First-principles data

one Cs atom on free-standing pristine monolayer GaS, where it lands by r2SCAN+rVV10 (remark: the spin state depends on the k-mesh) → Cs magnetic moment (Hirshfeld) 0.01 μ_B, net magnetic moment (spin) 1 μ_B